Calculated properties

Q: What does RPA@r²SCAN give for IrRhIn2 (space group P4/mmm)?
A: The mixing enthalpy with respect to Pm-3m RhIn and Pm-3m IrIn is 5.646 meV atom⁻¹.